| Compound | Symmetry | Theory | Result |
|---|---|---|---|
| intermetallic AlRh | I41/amd, no. 141 | DFT-PBEsol | cell volume per atom 14 A^3/atom |
| nickel aluminum phosphide (NiAlP) | F-43m, no. 216 | SOGGA11 | calculated bandgap energy 0.0 eV |